## orthorhombic CaTiO<sub>3</sub> (001)/cubic Si (110) interface
r2SCAN+rVV10 with HSE06 band edges results
band offset VBM(CaTiO<sub>3</sub>) − VBM(Si): -3.55 eV
band offset CBM(CaTiO<sub>3</sub>) − CBM(Si): -0.735 eV

## cubic SrTl (110)/monoclinic HfO<sub>2</sub> (10-1) interface
r2SCAN+rVV10 results
remark: this method failed a lab check: work of separation
work per unit area to separate the interface into two free surfaces: 1.16 J/m2